First-principles data

At the DD-PBE0 on HSE06 geometries level, the selenium–vacancy pair (Se_Si–v_Si) in elemental silicon (Si) (charge -1, spin 1/2, about Cs symmetry, nucleus: Se with 3 Si at 2.43 Å, part of the defect, 3.61 Å from the atom with the most spin) (remark: sensitive to the k-mesh) shows a Voronoi spin population of the atom of 0.009 electrons.
At the rev-vdW-DF2 level, the band of the umbrella of GeH3 bonded to Si (2 modes per cell) at the reacting site after the step Ge2H6(g) → GeH3* + GeH3* (at the two atoms of one dimer (bare Si and bare Si)) on Si0.25Ge0.75(001)(2×1) with chemisorbed H on all spectator sites (cell covering 2.5 square nanometres) (remark: not checked against measurements; the product may have lower forms) shows an IIR per cell (E ⊥ surface) of 140 km/mol.
According to optB88-vdW//rev-vdW-DF2, the dissociation step *Mo(CO)2(NO) → *Mo(CO)2 + *NO on the (111) facet of Mo (remark: this method puts whole depositions too far uphill) has a ΔE of reaction with adsorbates at infinite separation of 0.05 eV.
According to rev-vdW-DF2, the reaction RuCp(CO)* → Ru(Cp)* + CO* on Ru(10-11) (remark: this method missed its lab check) has an intrinsic activation energy of the surface step, from the adsorbed reactant of 0.45 eV.
At the LAK on r2SCAN geometries level, rhombohedral (R3m) InGaZnO4 in which 6.25% of the In is replaced by Si ([Si] = 7.7×10²⁰ cm⁻³) (Ga and Zn on separate crystal planes, periodically arranged neutral dopants, cell fixed to the undoped r2SCAN one, spin-orbit interaction omitted) (remark: not checked against measurements) shows a calculated intrinsic band gap of the host material of 1.978 eV.
According to DFT-PBEsol, migration of the molybdenum interstitial in 4H-carborundum (path: the lowest for long-range travel within one plane, charge +1) (remark: not checked against measurements) has an activation energy for migration of 3.25 eV.
According to r2SCAN+rVV10, Mg-doped polar orthorhombic Hf0.5Zr0.5O2 (Pca2₁) with Mg on 3.12% of cation sites and charge-compensating vacancies on 1.56% of O sites (Zr16Hf15MgO63 SQS supercell, one configuration, matched to the polar phase's (111) plane at +2% biaxial strain, own lowest-energy orientation) has a volume/cation of 34.28 Å³ and an average in-plane stress (positive = tensile, negative = compressive) of 6.7 GPa.
According to DFT-r2SCAN, interstitial H at the coherent interface of C54 TiSi2(001) with O-terminated α-quartz SiO2(0001) (area per solute 0.59 nm², commensurate at 1:1 surface cells, twist angle of 0.1°, in-plane strains of -2.9% and -3.4% in SiO2, lattice axes labelled a < b < c) (remark: not checked against measurements; an idealized interface, with no sites tried inside the SiO2; the host has moments that may be an artifact; the conductor would break within itself first; the fracture surfaces are metastable; the bare oxygen-rich face may have a lower form) has an EFS^seg, bulk TiSi2 interstitial site to TiSi2 fracture surface (negative if bound) of -1.11 eV.
At the r2SCAN+rVV10 level, the reaction MoOF4 → MoF4* + O* on clean cobalt (0001) surface (cell footprint 0.84 nm²) (remark: this method missed its lab check on barriers; a higher saddle may lie on the way; a lower path may exist; a structure isn't fully relaxed) shows a ΔE‡ relative to the separated reactants of -1.05 eV.
At the RPBE//PBE0-D3(BJ) level, the gas-phase reaction Al(CH3CH(CH2)CH3)2(acac) → Al(CH3CH(CH2)CH3)(acac) + CH3CH(CH2)CH3 (acac: acetylacetonate) (remark: not checked against measurements) shows a heat of reaction, ΔH, at 298 K of 255.1 kJ/mol.
At the RPBE on rescaled r2SCAN geometries level, Cl trapped at a vacancy in Ir (Fm-3m) (vacancies in equilibrium, under 1 bar each of HCl and H2, if no compound forms) (remark: not checked against measurements) shows a common logarithm of the equilibrium Cl-to-host atom ratio in solid solution at 100 °C of -76.9, a common logarithm of the equilibrium Cl-to-host atom ratio in solid solution at 400 °C of -44.4 and a common logarithm of the equilibrium Cl-to-host atom ratio in solid solution at 800 °C of -29.2.
According to r2SCAN+rVV10, Ru(EtCp)2 adsorbed on β-Si3N4(0001) with 6.0 NH2 and 6.0 NH per nm² (coverage 0.67 per nm², intact) has a minimum non-bonding H···H separation, adsorbate to surface of 1.93 Å.
According to DFT-r2SCAN, vacancy-assisted platinum migration in pentatitanium trisilicide (Ti5Si3) (P6_3/mcm, hexagonal) (replacing titanium, with a titanium-site vacancy as its partner) (remark: a lower electronic state may exist) has a m_Pt at the TS of 0.0 Bohr magnetons, a relaxation volume at the saddle point of -1.1 Å³, a shortest Pt–Si separation in the transition-state geometry of 2.58 Å and a shortest Pt–Ti separation in the transition-state geometry of 2.60 Å.
At the DD-r2SCAN level, a missing nitrogen atom (v_N) in gallium mononitride (GaN) (total spin moment of 0 μB in the +3 charge state and 1 μB in the +2 charge state) (remark: one charge is never the lowest (negative U)) shows an offset ΔQ of the potential energy curve minima for charge states +3 and +2 of 3.76 amu^½ Å and a maximum atomic displacement between charge states +3 and +2 of 0.22 Å.
At the LAK on r2SCAN geometries level, a Ga atom (bonded to 5 O at 1.82 to 2.08 Å) in a-InGaZnO (In:Ga:Zn = 2:2:1) (undefected host, quenched structure no. 7) (remark: such values missed their lab check; a learned potential made the glass) shows a C_Q (e²qQ/h) of ⁷¹Ga of -13.4 MHz.
According to DFT-r2SCAN, an O atom (bonded to 4 In; 2.81 Å from the defect) at interstitial H (charge -1; as H on metal; nearest metals Zn at 1.7 Å, In at 2.0 Å, Zn at 2.7 Å, In at 2.8 Å and In at 3.2 Å) in amorphous ternary oxide containing indium and zinc in a mole ratio of 2 to 1 (remark: such values missed their lab check; a learned potential made the glass; usually not the lowest form at this charge) has a ¹⁷O quadrupolar coupling constant C_Q of -2.35 MHz and an asymmetry parameter of the nuclear quadrupole interaction of 0.11.
According to r2SCAN+rVV10//rev-vdW-DF2, the reaction Rh(EtCp)(chd)* → Rh(cyclo[C(CHCH3)CHCHCHCH])(chd)* + H* on Rh(111) precovered with 10.2 H per nm² (1.57 nm² cell, chd: 1,3-cyclohexadiene) (remark: the same calculation in rev-vdW-DF2 missed its lab check on clean surfaces' barriers; the slab's lower magnetic state isn't used) has an intrinsic activation energy of the surface step, from the adsorbed reactant of 0.21 eV and a transition-state destabilisation relative to the clean surface, both energies referenced to the gas (positive = less stable) of 0.16 eV.
According to DFT-r2SCAN, diffusion of oxygen along the Σ3 (111)[1-10] symmetrical tilt grain boundary in face-centered cubic aluminum (remark: this method missed its lab check) has an energy of substitutional O relative to the lowest-energy O configuration there of 0.65 eV and an energy penalty for interstitial occupancy by O relative to its most stable state there of 0.00 eV.
According to DFT-r2SCAN, an O atom (bonded to 4 In; 2.62 Å from the defect) at an O vacancy holding two H (charge 0; as two H on metals; the missing O was bonded to 3 In; nearest metals In at 1.9 Å, In at 2.1 Å, In at 2.1 Å, In at 3.7 Å and In at 3.7 Å) in amorphous ternary oxide containing indium and gallium in a mole ratio of 3 to 1 (remark: not checked against measurements; a learned potential made the glass; with the core hole its sign may differ) has an O 1s XPS binding energy shift (initial-state approximation) referenced to the mean of all O sites in the defect-free film of 0.40 eV and an initial-state O 1s core-level binding energy shift relative to the same atom in the defect-free structure of 0.18 eV.
According to DFT-r2SCAN, shear displacement by [001] across the (110) plane in ruthenium monoaluminide (RuAl) (Pm-3m, cubic) (2% biaxial compressive strain in the plane) has a length of the slip vector, b of 2.924 Å.
According to DFT-r2SCAN, a Zn atom (bonded to 4 O; 3.85 Å from the defect) at an O vacancy holding two H (charge 0; as two H on metals; the missing O was bonded to 1 In, 1 Ga and 1 Zn; nearest metals Ga at 2.2 Å, Zn at 2.2 Å, In at 2.3 Å, Zn at 3.3 Å and Zn at 3.5 Å) in a-InGaZnO (In:Ga:Zn = 1:3:6) (remark: such values missed their lab check; a learned potential made the glass) has a ⁶⁷Zn quadrupole coupling constant (C_Q) of 24.0 MHz and an asymmetry parameter of the nuclear quadrupole interaction of 0.73.
According to ωB97M-V/SMD//B3LYP-D4 with 12 explicit outer waters, [RuF3(H2O)3]⁺ in aqueous solution (oct., spin mult. 3) has a total intrinsic atomic orbital (IAO) charge on the outer waters of 0.62 e.
At the ωB97X-D3(BJ) level, gaseous Ir(acac)3⁺ (doublet, cation of: tris(acetylacetonato)iridium) shows a ZPVE of 9.366 eV.
According to DFT-PBEsol, P at the Cu(111)/TaN(0001) coincidence interface with N-terminated WC-type TaN (interfacial solute density of one atom per 0.66 nm², 4:3 surface cells in coincidence at 30°, TaN side strained by -0.6% and -0.6%) (remark: the same calculation in r2SCAN missed its lab check; an idealized interface, with no sites tried inside the TaN; the fracture surfaces are metastable) has a ΔW_sep per solute atom (Rice-Wang), solute on the Cu fracture surface, negative for embrittlement of -0.40 eV.
At the r2SCAN-D4//ωB97X-D3(BJ) level, the gas-phase dissociative electron attachment e⁻ + ZrCpBr → ZrBr⁻ + Cp (remark: not checked against measurements) shows a thermochemical threshold Eth(0 K) of 3.82 eV.
At the harmonic transition-state theory on optB88-vdW//rev-vdW-DF2 level, the surface reaction ScI3* + AlH2* ⟶ AlH2I* + ScI2* on the Al/Sc-terminated Al3Sc(111) slab (remark: the same calculation in rev-vdW-DF2 missed its lab check on barriers) shows a base-10 logarithm of the per-site forward rate constant in s⁻¹ at 200 °C and unit coverages of -1.8, a base-10 logarithm of the per-site forward rate constant in s⁻¹ at 300 °C and unit coverages of 0.7, a base-10 logarithm of the per-site forward rate constant in s⁻¹ at 400 °C and unit coverages of 2.4 and a log10 of the reverse reaction rate per site in s⁻¹ at unit coverages and 300 °C of 10.4.
At the DFT-PBEsol level, SrO in the rock-salt structure (stress-free, space group Fm-3m, pseudocubic axes a ≤ b ≤ c) (remark: the same calculation in r2SCAN+rVV10 missed its lab check) shows a wavenumber of the soft transverse optical phonon polarised along a of 203 cm^-1, a soft-mode wavenumber along b of 203 cm^-1, a frequency of the soft mode polarized along c of 203 cm^-1, a soft-mode share of the a-axis lattice permittivity of 1, a soft-mode dielectric strength normalised to the sum over all polar phonons (E ∥ b) of 1 and a ratio of the soft-mode dielectric strength to the ionic permittivity along c of 1.
At the HISS level, a stack of nitrided SiO2 on Si(001) (interface 2) (remark: one small model of the interface; the same calculation in HSE06 missed its lab check) shows a valence band offset, E_VBM(Si) − E_VBM(a-SiO2) of 4.27 eV and a conduction band offset, EC(a-SiO2) − EC(Si) of 2.86 eV.
At the DD-PBE0 on HSE06 geometries level, an indium–phosphorus divacancy (v_In–v_P) in indium monophosphide (InP) (charge +1, spin 1/2, about Cs symmetry, nucleus: P with 3 In at 2.55 to 2.56 Å, with the most spin) (remark: the isotropic part lacks core polarization) shows an isotropic ³¹P hyperfine coupling constant of 230 MHz and an anisotropic part of the ³¹P hyperfine tensor, (A∥ − a_iso)/2 of 213 MHz.
According to optB88-vdW//rev-vdW-DF2, the reaction TiBr* + H* → Ti* + HBr* on Si-terminated C54-TiSi2(111) (remark: the same calculation in rev-vdW-DF2 missed its lab check; the top lies below the separated reactants or products) has an activation energy relative to the separately adsorbed reactants of 2.22 eV.
At the HSE06 on r2SCAN+rVV10 geometries level, polar orthorhombic HfO2 whose cation sites are 12.5% Al and 6.25% Ce, with 3.12% of the O sites vacant to compensate (cell relaxed to zero stress, single Hf26Al4Ce2O62 SQS, lowest-energy polarization inversion path found with no imposed uniformity, 32 f.u.) (remark: not checked against measurements; the path passes a structure below both polar states) shows a ferroelectric switching barrier of 4.4 meV per formula unit.
At the optB88-vdW//rev-vdW-DF2 level, NiCp adsorbed on Al/Ni-terminated NiAl(110) precovered with 12.8 Al per nm² (0.94 nm² cell) (remark: the same calculation in rev-vdW-DF2 missed its lab check on clean surfaces) shows a reaction energy of formation from solid nickel, gaseous CH4 and gaseous H2 of 4.20 eV and a shift in adsorption energy vs. the clean surface (positive if weaker) of -0.72 eV.